DFT results

Within DFT-LDA, Ta₄Nb₄HfTiC₁₀ in P2/m, no. 10 (remark: doubtful: it includes the strain energy of another functional's geometry) is found to have a formation energy referenced to the R3̄m phases of Ta₂Nb₂TiC₅ and Ta₂Nb₂HfC₅ of 3.866 meV atom⁻¹.